Simulation summary

When the reaction Si-O + HCl → Si-Cl + H-O of one molecule with one Si-O bond in SiO2 with an amorphous structure (minimum from a search over such bonds) is calculated with PBE0-D3(BJ) on r²SCAN+rVV10 geometries (remark: the same calculation in r2SCAN+rVV10 missed its lab check on reaction energies; a learned potential made the glass), the ΔE_r with respect to the isolated gas molecule and the empty glass host (exothermic if < 0) is -0.45 eV.
When Si_N in wurtzite aluminum nitride (charge -1, atom: N with 4 Al at 1.85 to 1.90 Å, 3.2 Å from the defect) is calculated with r²SCAN ΔSCF (remark: such values missed their lab check), the N 1s BE shift vs. pristine crystal is -0.73 eV, the N 1s BE shift due to initial-state effects, relative to the perfect lattice is -0.66 eV and the core-hole screening component of the nitrogen 1s XPS chemical shift vs. the defect-free crystal is -0.07 eV.
When the reaction Si-H + HF → Si-F + H2 of one molecule with one Si-H bond in SiN:H (amorphous, H content 20 at.%, model Si44N62H26) (one representative bond, length 1.49 Å, reacting Si center with 1 H and 3 N neighbors, departing H with 1 Si) is calculated with PBE0-D3(BJ) on r²SCAN+rVV10 geometries (remark: not checked against measurements; the glass is a bond-switching model), the insertion energy of the intact molecule from the gas phase to a site beside the bond in the empty glass is -0.44 eV.
When Hf0.5Zr0.5O2:Y,Sc (antipolar Pbca, Y = 3.12% of cations, Sc = 3.12% of cations, compensating V_O = 1.56% of O sites) (relaxed lattice parameters and positions (zero stress), one Hf15Zr15YScO63 SQS, no configurational averaging) is calculated with r²SCAN (remark: not checked against measurements), the theoretical bandgap (counting any defect levels) is 4.06 eV.